Simulation summary

Ti2GaN [P63/mmc] / r2SCAN+rVV10 / shear modulus of elasticity 124 GPa / Young's modulus 300 GPa
GdSbI6 [R3] / r2SCAN+rVV10 / heat of formation -1.0 eV atom⁻¹
MnFeSiO5 [Pnnm] / r2SCAN+U / mass density 3.68 g cm⁻³ / formation energy ΔEcp relative to the most competing phases 8 meV per atom
K2AgTaTe4 [Fddd, No. 70] / r2SCAN+rVV10 / heat of formation -0.7 eV atom⁻¹
Cr3Ni [Cmmm] / r2SCAN / maximum atomic magnetic moment μ_max 2.49 μB / magnetisation μ0M 0.00 T / abs((N_↑ − N_↓)/(N_↑ + N_↓)) at EF 0.00 % / min(E_non-FM) − EFM -264 meV per magnetic atom
(10-10) delta-MoN surface [P63mc, No. 186], sites: 1 / RPA, on RPBE's structures / ΔE_N* (RPA) -0.30 eV
Mg6Al7 [R-3m, No. 166] / r2SCAN / shear modulus of elasticity 26 GPa / Young's modulus 68 GPa
Y3Si5ON9 [Pbcm, No. 57] / r2SCAN, with faces that a learned potential relaxed and DFT didn't / 5 nm particle formation energy from slabs optimized with a machine learning potential rather than DFT -1.542 eV atom⁻¹
ThCr2Si2-type BaPd2As2 / r2SCAN / mass density 7.81 g cm⁻³ / formation energy ΔEcp relative to the most competing phases 24 meV per atom / cohesive energy (E_coh) 4.02 eV atom⁻¹ / DOS(EF) 0.43 per eV per atom
MnAs2O6 [P-31m, No. 162] / HSE06 / heat of formation -1.5 eV atom⁻¹
CsHgHF6 [Cm, No. 8] / r2SCAN / cell volume per atom 16 Å^3/atom
(101) CaPtAl3 surface [I4mm, No. 107] / r2SCAN / surface energy γ 1.2 J/m^2
TaNi2Te3 [P21/m, No. 11] / r2SCAN+rVV10 / heat of formation -0.4 eV atom⁻¹
GaV2O5 [P-1, No. 2] / r2SCAN+U / magnetic moment 0.0 μB per atom
MnCo3B4 [P21/m, No. 11] / r2SCAN / shear modulus of elasticity 157 GPa / Young's modulus 398 GPa
Ga2GeS [I-42d, No. 122] / r2SCAN+rVV10 / mass density 4.65 g cm⁻³ / formation energy ΔEcp relative to the most competing phases 15 meV per atom / cohesive energy (E_coh) 3.67 eV atom⁻¹
Ca2Ti3O8 [C2/m, No. 12], Ag_i / r2SCAN (remark: may include the filling of a band) / binding energy Eb of one inserted Ag atom -3.78 eV
Mn6Fe2Co [P21/m] / r2SCAN / mass density 7.09 g cm⁻³ / formation energy ΔEcp relative to the most competing phases 132 meV per atom / cohesive energy (E_coh) 3.66 eV atom⁻¹ / DOS(EF) 0.50 per eV per atom
TaPtTe5 [Cmcm, No. 63], scheme: MBD-FI, parts: layers / HSE06 without dispersion (on r2SCAN+D4's structures) / exfoliation energy E_exf at the HSE06 level with no vdW term 1.1 meV/Å²
Ag2HgSiSe4 [I-42m], (103) surface / r2SCAN / surface energy γ 0.3 J/m^2
Ba2ZnO3 [C2/c, No. 15] / r2SCAN+rVV10 / heat of formation -2.5 eV atom⁻¹
CrGe53 [F-43m] / r2SCAN / magnetisation μ0M 0.00 T
GaGeO3 [R-3, No. 148] / HSE06 / calculated band gap 1.3 eV
Al7ZrTa16O48 [Fmmm, No. 69] / r2SCAN / cell volume per atom 11 Å^3/atom
(130) Cu2MgGeTe3S surface [Cm, No. 8], against: water / r2SCAN+rVV10 / semilocal ionization energy 4.93 eV / semi-local DFT electron affinity (EA) 4.30 eV
Pd3Cu3Ga2 [Pmmm] / r2SCAN / mass density 10.06 g cm⁻³ / formation energy ΔEcp relative to the most competing phases 39 meV per atom / cohesive energy (E_coh) 4.08 eV atom⁻¹ / DOS(EF) 0.24 per eV per atom
KLi2Cu3As2 [R-3m, No. 166] / r2SCAN / cell volume per atom 20 Å^3/atom
PbS [Cmcm, No. 63] / r2SCAN+rVV10 / magnetic moment 0.0 μB per atom
CaZrMo(PO4)3 [R3c, No. 161] / r2SCAN+U / heat of formation -2.9 eV atom⁻¹
(021) Ta8Nb3W2 surface [P-1, No. 2], slab: large / RPBE / energy of oxygen adsorption with the revised Perdew–Burke–Ernzerhof (RPBE) functional -2.287 eV
Zr4SiC3 [P63/mmc, No. 194], O_i / r2SCAN / change in cell volume induced by one extra oxygen atom 7.8 Å3 / Δμ_tot of the cell upon incorporation of a single O atom 0.00 μB
Zn32Ta15SbO72 [P3, No. 143] / r2SCAN / cell volume per atom 11 Å^3/atom